DFT results

When a Zn atom (bonded to 3 O; to 4 O without the defect; 1.64 Å from the defect) at an O vacancy (charge 0; the missing O was bonded to 2 In and 1 Zn; nearest metals In at 1.6 Å, Zn at 1.6 Å, In at 2.1 Å, Zn at 2.9 Å and Zn at 3.2 Å) in In-Zn-O in the amorphous phase (In:Zn at. ratio 1:2) is calculated with r2SCAN (remark: not checked against measurements; a learned potential made the glass; with the core hole its sign may differ), the initial-state chemical shift of the Zn 1s binding energy from its mean in the defect-free film is 1.06 eV and the initial-state contribution to the Zn 1s binding energy shift, referenced to the same atom with no defect present is 0.94 eV.
We ran LAK on r²SCAN geometries on a Ga atom (bonded to 5 O; 3.88 Å from the defect) at an O vacancy holding one H (charge +1; as H on metal; the missing O was bonded to 2 In and 2 Ga; nearest metals Ga at 1.9 Å, Ga at 2.2 Å, In at 2.4 Å, In at 2.4 Å and Zn at 3.5 Å) in amorphous In-Ga-Zn oxide (In:Ga:Zn = 2:3:1) (remark: such values missed their lab check; a learned potential made the glass) and found that its ⁷¹Ga quadrupolar coupling constant C_Q is 19.9 MHz.
When a Zn atom (bonded to 3 O and 1 H; to 4 O without the defect; 1.67 Å from the defect) at an O vacancy holding one H (charge +1; as H on metal; the missing O was bonded to 1 Ga and 2 Zn; nearest metals Zn at 1.7 Å, Zn at 2.0 Å, Ga at 2.9 Å, Ga at 3.0 Å and Ga at 3.4 Å) in Ga-Zn-O in the amorphous phase (Ga:Zn at. ratio 1:1) is calculated with LAK on r²SCAN geometries (remark: such values missed their lab check; a learned potential made the glass), the ⁶⁷Zn C_Q is 26.2 MHz.
When SiH3N(CH3)2 adsorbed on an IrSi(011) slab (axes b < a < c), Si-terminated and precovered with 5.1 F per nm² (supercell area of 1.57 nm²) is calculated with r²SCAN+rVV10//rev-vdW-DF2 (remark: the same calculation in rev-vdW-DF2 missed its lab check on clean surfaces; it may split as it lands), the adsorbate binding energy (negative = attractive) is -1.29 eV.
We ran r²SCAN+rVV10//rev-vdW-DF2 on the step PtF* + H* ⟶ HF* + Pt* on the Pt(111) slab (remark: the same calculation in rev-vdW-DF2 missed its lab check; the saddle is only one stage's, and another may be higher; DFT didn't follow the whole path) and found that its Ea relative to separately adsorbed reactants is 0.56 eV.
We ran LAK on r²SCAN geometries on an In atom (with a share of the trapped electrons; neighbours O at 2.05, 2.16, 2.20, 2.31 and 2.42 Å; nearest metal Zn at 2.98 Å; 2.14 Å from the defect) at an O vacancy with one H 3.4 Å away (charge -1; as H on metal; the missing O was bonded to 1 In, 1 Ga and 2 Zn; the metals nearest to the vacant site are In at 1.4 Å, In at 2.1 Å, In at 2.1 Å, Zn at 3.0 Å and Ga at 3.4 Å) in amorphous indium gallium zinc oxide with an atomic ratio of In:Ga:Zn = 4:2:3 (remark: such values missed their lab check, which had only other elements; a learned potential made the glass; metals trap two of the electrons, and in HSE06 such forms are almost never as stable as charge +1) and found that its ¹¹⁵In C_Q is -210 MHz and its electric field gradient asymmetry parameter is 0.34.
We ran PBEsol ΔSCF on r²SCAN+rVV10 geometries on a C atom (in C12H31GaN3; bonded to 3 H and C; C-C 1.53 Å; one of 5 alike) of reacted Ga(NEt2)3 (turned into C12H31GaN3 (with H from the slab, on O)) on α-cristobalite SiO2(101) with 4.9 Q³ silanols/nm² (at a coverage of 0.61/nm²) (remark: its lab check passed, but had no case like this; other products may be lower) and found that its C 1s binding energy (referenced to the vacuum level of the adsorbate-free surface, calibrated to one measured line) is 290.34 eV.
When the reaction iPr-dad* → 2 CH3CH(CH3)NCH* on Al-terminated NiAl(100) (iPr-dad: 1,4-diisopropyl-1,4-diazabutadiene) is calculated with harmonic transition-state theory on optB88-vdW//rev-vdW-DF2 (remark: the same calculation in rev-vdW-DF2 missed its lab check on barriers), the log10 of the rate constant of the forward reaction in s⁻¹ at 200 °C is 5.2, the log10 of the rate constant of the forward reaction in s⁻¹ at 300 °C is 6.6, the log10 of the rate constant of the forward reaction in s⁻¹ at 400 °C is 7.6, the log10(k_rev/s⁻¹) at 300 °C, per site at unit coverages is -2.7 and the log10 of the reactive uptake coefficient per gas-surface collision at T = 300 °C is 0.0.
We ran r2SCAN on an In atom (bonded to 6 O; 3.71 Å from the defect) at an O vacancy (charge +2; the missing O was bonded to 1 In, 1 Ga and 2 Zn; nearest metals Zn at 2.2 Å, Ga at 2.3 Å, Zn at 2.4 Å, In at 2.6 Å and Zn at 3.4 Å) in amorphous indium gallium zinc oxide with an atomic ratio of In:Ga:Zn = 2:1:3 (remark: not checked against measurements; a learned potential made the glass; without the cell's charged background, about 0.2 eV higher per unit of positive charge; with the core hole its sign may differ) and found that its initial-state chemical shift of the In 1s binding energy from its mean in the defect-free film is -0.06 eV and its initial-state contribution to the In 1s binding energy shift, referenced to the same atom with no defect present is 0.04 eV.
When S-substituted GaAlAs2 (P-4m2, 1.56% of As atoms replaced, dopant density 3.4×10²⁰ cm⁻³) (periodically doped ordered alloy, neutral impurities, r2SCAN cell parameters from before doping, excluding SOC) is calculated with LAK on r²SCAN geometries (remark: not checked against measurements), the rigid-band Fermi level above the CBM of the pristine host at the same electron density is 0.314 eV and the DOS(EF) of the pristine host under equivalent rigid-band electron doping is 3.6e+21 per eV per cm³.
We ran r²SCAN with HSE06 band edges on platinum replacing gallium (Pt_Ga) in luzonite Ga0.75Al0.25As (atomically ordered alloy, growth limit most favourable to defect formation, platinum and gallium chemical potentials of -1.24 and -0.64 eV, respectively, measured from the elements) (remark: not checked against measurements) and found that its formation energy E_f of the defect with charge +2 for a Fermi level at the top of the valence band is 2.27 eV, its formation energy E_f of the defect with charge +1 for a Fermi level at the top of the valence band is 2.33 eV, its formation energy E_f of the defect with charge 0 for a Fermi level at the top of the valence band is 2.67 eV, its formation energy E_f of the defect with charge -1 for a Fermi level at the top of the valence band is 3.48 eV, its formation energy E_f of the defect with charge -2 for a Fermi level at the top of the valence band is 4.79 eV and its formation energy E_f of the defect with charge -3 for a Fermi level at the top of the valence band is 6.66 eV.
When CH3CCHC(CH3)O adsorbed on Al/Cu-terminated θ-CuAl2(101) is calculated with rev-vdW-DF2 (remark: this method missed its lab check; the surface itself rearranges), the energy of formation from CH4(g), H2O(g) and H2(g) is 4.24 eV.
We ran PBEsol on a 5-atom Mn cluster on Rh(111) (lowest flat-lying form) and found that its shortest intracluster Mn–Mn distance is 2.60 angstrom, its nearest-neighbour distance to surface Rh is 2.44 angstrom, its cluster net charge from Bader analysis is 2.09 e, its sum of the Hirshfeld spin moments of the cluster atoms is 4.2 μB and its adhesion energy relative to the free cluster frozen in its supported geometry (positive = bound) is 14.74 eV.
When a Si atom (in Cl5Si2; bonded to 3 Cl and Si) of the adsorbed product of the step O-H* + Si2Cl6 → O-Si(SiCl3)Cl2* + HCl (SiCl3 = trichlorosilyl) on Ge(100)-(2×1), with one OH and one H on each dimer, and every OH on the same side of the row (coverage 0.78 per nm²) is calculated with HSE06 ΔSCF on r²SCAN+rVV10 geometries (remark: not checked against measurements; the product may have lower forms), the chemical shift ΔEb of the silicon 2p3/2 binding energy relative to silicon bonded to 3 chlorine atoms and to silicon in Si2Cl6 vapour is -1.29 eV.
We ran PBEsol on the band of the umbrella of CH3 bonded to C (mixed with the wag of CH2 bonded to C and N; 2 modes per cell) at the reacting site before the step O-H* + O-SiH2(NEt2)* → (O)2SiH2* + HNEt2 (earlier: SiH2(NEt2)2 binds at O-H and loses NEt2 as HNEt2) on amorphous InGaZnO4 with 6.9 OH per nm² (1.2 nm² cell) (remark: not checked against measurements; one small patch, and a learned potential made the glass) and found that its IIR per cell (E ⊥ surface) is 1.3 km/mol.
We ran HSE06 ΔSCF on r²SCAN+rVV10 geometries on a Si atom (in H5Si2; bonded to 3 H and Si) of reacted Si2H6 (split into H5Si2 (on Hf and O) and H (on Hf)) on clean (001) face of HfO2 in the monoclinic phase (at a coverage of 0.95/nm²) (remark: not checked against measurements; the surface is metastable, as it has a lower form; other products may be lower) and found that its chemical shift ΔEb of the silicon 2p3/2 binding energy relative to silicon bonded to 3 hydrogen atoms and to silicon in Si2H6 vapour is -0.47 eV.
When brittle cleavage parallel to the (10-10) crystallographic plane of Sc (scandium) (space group P6_3/mmc, #194) (cleaved between atomic layers spaced 1.92 Å apart) is calculated with r2SCAN (remark: a lower, probably false magnetic state was set aside), the traction at a rigid opening displacement of 1.05 Å is 12.1 GPa, the traction at a rigid opening displacement of 1.4 Å is 10.9 GPa, the traction at a rigid opening displacement of 1.9 Å is 8.12 GPa, the traction at a rigid opening displacement of 2.6 Å is 4.57 GPa and the traction at a rigid opening displacement of 3.6 Å is 1.58 GPa.
We ran r²SCAN+rVV10 on a free-standing (111) film of 6 cation layers cut from monoclinic (P21/c) Hf0.5Zr0.5O2 (Hf and Zr in alternate planes, bare, doped with 1 Ge for Hf per 49 Å² cell, dopants in the middle layers) (remark: not checked against measurements) and found that its average ECN of Ge is 5.7, its average bond length d_avg at the Ge site is 1.931 angstrom, its average Bader charge of Ge is 2.50 e and its change in bond vectors far from the dopant atoms (mean) is 0.04 angstrom.
We ran r2SCAN on boron replacing gallium next to manganese replacing gallium (B_Ga–Mn_Ga) in GaN (gallium(III) nitride) (charge +2, Cs symmetry, local vibrational mode: the 8th highest of 8 found about its light atoms, in a phonon gap) and found that its fraction of the mode's kinetic energy on an N atom 1.53 Å from the defect's B (largest fraction among 3 such atoms) is 0.29, its mode kinetic energy fraction on the defect B is 0.24, its fraction of the mode's kinetic energy on an N atom 1.53 Å from the defect's B (2nd largest fraction among 3 such atoms) is 0.15, its mode kinetic energy fraction on N at 1.53 Å from the defect B atom (3rd highest value among 3 such neighbors) is 0.14 and its angle between the c axis and the displacement of the defect B atom is 70 deg.
When m-phase HfO2 (P21/c) containing yttrium at 3.12% and phosphorus at 3.12% of all cations (cell and ions relaxed to zero stress, single Hf30YPO64 SQS cell) is calculated with PBEsol (remark: not checked against measurements), the average ion-clamped dielectric constant ε∞ is 4.82.
We ran RPBE on bulk fcc Cu without defects (uniaxial extension normal to (553), 0 K, transverse dimensions held constant, no shearing, minimal periodic cell forbids slip, + = tension) and found that its normal stress at 30% elongation is 17.2 GPa and its normal stress at 33% elongation is 16.2 GPa.
When a bilayer of MoSiGeN4 (N-Si-N-Mo-N-Ge-N from the bottom) on WSi2N4 in AbBcBbA BaAcAaB stacking (sites lettered from the bottom, anions in capitals, strained to a common lattice) is calculated with LDA (remark: not checked against measurements), the VBM energy with the top-side vacuum level set to zero is -5.809 eV and the conduction band minimum relative to the top vacuum level is -4.498 eV.
We ran PBEsol on HSE06 geometries on interstitial O (charge -2; 0.4 Å into the amorphous SiO2 from the interface; nearest its centre are O at 0.0 Å, Si at 1.7 Å and Al at 1.9 Å) in a stack of amorphous Al2O3 on amorphous SiO2 (remark: atoms' shifts narrowly missed their lab check; one small model of the interface; includes a wider rearrangement of the stack; atoms move off their sites; a lower structure may be missing) and found that its change in O 1s binding energy on introducing the defect (initial-state model, single-atom value, 3rd highest among 3 kinds of site 2.7 Å from the defect centre) is -1.57 eV, its change in O 1s binding energy on introducing the defect (initial-state model, single-atom value, 2nd highest among 3 kinds of site 2.7 Å from the defect centre) is -1.35 eV, its initial-state O 1s BE shift due to the defect for the atom with the highest of 3 distinct values 2.7 Å from its center is -0.97 eV, its defect-induced initial-state O 1s CLS of a single atom at 2.8 Å from the centre of the defect is -0.75 eV, its defect-induced initial-state O 1s CLS of a single atom at 3.0 Å from the centre of the defect is -1.19 eV and its defect-induced initial-state Si 2p CLS of a single atom at 3.3 Å from the centre of the defect is -1.22 eV.
When dimethylamine adsorbed on an adsorbate-free Re(0001) surface (0.95 intact molecules per nm²) is calculated with rev-vdW-DF2, the shortest N(adsorbate)-Re(surface) bond length is 2.31 angstrom.